Calculated properties

Compound  Symmetry  Case  Method  Remark  Result
Si  Fd$\bar{3}$m  ordered alloy with arsenic at a site fraction x = 1/16 on the silicon sublattice, cell formula Si$_{15}$As, SG F$\bar{4}$3m, charge 0, tensile axis [111], other σ$_{ij}$ = 0  r²SCAN  on a k-mesh that may miss the band edges  calculated energy gap E$_g$ at 12.5% elongation (top of the filled states to bottom of the empty states, vanishing if the solute adds free electrons or holes) 0.00 eV; calculated energy gap E$_g$ at 15% elongation (top of the filled states to bottom of the empty states, vanishing if the solute adds free electrons or holes) 0.00 eV; calculated energy gap E$_g$ at 17.5% elongation (top of the filled states to bottom of the empty states, vanishing if the solute adds free electrons or holes) 0.00 eV; calculated energy gap E$_g$ at 20% elongation (top of the filled states to bottom of the empty states, vanishing if the solute adds free electrons or holes) 0.00 eV; calculated energy gap E$_g$ at 22.5% elongation (top of the filled states to bottom of the empty states, vanishing if the solute adds free electrons or holes) 0.00 eV
AlN  P6$_3$mc  (10$\bar{1}$0) cleavage through a layer of substitutional Mg on Al sites, wurtzite phase, Mg areal density 1.62 nm⁻², i.e. 1 per 4 in-plane primitive cells, no net charge, cleavage between atomic layers separated by 1.79 Å, mixed Al/N termination on each side  r²SCAN  on a k-mesh that may miss the band edges  calculated bandgap at a rigid opening displacement of 0.25 Å 0.23 eV; calculated bandgap at a rigid opening displacement of 0.45 Å 0.32 eV; calculated bandgap at a rigid opening displacement of 0.65 Å 0.33 eV; calculated bandgap at a rigid opening displacement of 0.9 Å 0.31 eV; calculated bandgap at a rigid opening displacement of 1.4 Å 0.40 eV; calculated bandgap at a rigid opening displacement of 2.2 Å 0.47 eV
GaN  P6$_3$mc  hexagonal wurtzite, hydrostatic pressure held at 8 GPa, stretched along [2$\bar{1}$$\bar{1}$0], other stresses kept at their hydrostatic values, stress and strain zeroed after pressurization  r²SCAN  on a k-mesh that may miss the band edges  calculated band gap at 12.5% tensile strain 1.87 eV; calculated band gap at 15% tensile strain 1.75 eV; calculated band gap at 17.5% tensile strain 1.64 eV; calculated band gap at 20% tensile strain 1.56 eV; calculated band gap at 22.5% tensile strain 1.50 eV; calculated band gap at 23.8% tensile strain 1.42 eV
MgO  Fm$\bar{3}$m  shear plane (111), shear direction [1$\bar{1}$0], remaining stresses zero  HSE06 on r2SCAN geometries  past the first instability in r2SCAN; on a coarse k-mesh that may miss the band edges  band gap at the r2SCAN maximum stress 5.12 eV
Σ5 (210)[001] symmetric tilt grain boundary in diamond-cubic C  -  -  HSE  from thin grains and few k-points, so it can be tenths of an eV off  calculated band gap 5.14 eV; position of the highest occupied level relative to the bulk valence band edge -0.16 eV; lowest empty level relative to the bulk CBM -0.38 eV
Σ9 (221)[1-10] symmetric tilt grain boundary in diamond-cubic Ge  -  -  r²SCAN  from thin grains and few k-points, so it can be tenths of an eV off  calculated band gap 0.70 eV
InP  F$\bar{4}$3m  shear plane (111), shear direction [1$\bar{1}$0], remaining stresses zero  r²SCAN  on a k-mesh that may miss the band edges  calculated E$_{gap}$ (shear strain = 17.5%) 0.55 eV; calculated E$_{gap}$ (shear strain = 21%) 0.45 eV; calculated E$_{gap}$ (shear strain = 24.5%) 0.22 eV; calculated E$_{gap}$ (shear strain = 28%) 0.00 eV; calculated E$_{gap}$ (shear strain = 31.5%) 0.00 eV; calculated E$_{gap}$ (shear strain = 35%) 0.00 eV
GaAs  F$\bar{4}$3m  under [210] uniaxial tensile stress  r²SCAN  on a k-mesh that may miss the band edges  calculated band gap at 0% tensile strain 0.91 eV; calculated band gap at 1% tensile strain 0.84 eV; calculated band gap at 2.5% tensile strain 0.72 eV; calculated band gap at 5% tensile strain 0.55 eV; calculated band gap at 7.5% tensile strain 0.42 eV; calculated band gap at 10% tensile strain 0.34 eV